With r2SCAN, we obtain for Rb2CaHfO4 [P2/c] an energy of formation of -2.8 eV/atom.
With HSE06, we obtain for Dion–Jacobson layered perovskite CsBa$_{2}$Nb$_{3}$O$_{10}$ a calculated least direct gap of 3.20 eV.
Calculations on C1 Tc2 [P$\bar{3}$1m, trigonal] with r2SCAN yield a density of 9.86 g/cm³, an energy above competing phases of 172 meV/atom, a cohesive energy of 6.62 eV/atom and a states at Fermi level of 0.80 per eV per atom.
Calculations on Cs2SiF6 [Fm-3m] with HSE06 yield an electronic permittivity of 1.89, a lowest optical vibration at Γ of 58 cm⁻¹ and a highest vibration at Γ, with the longitudinal shift of 777 cm⁻¹.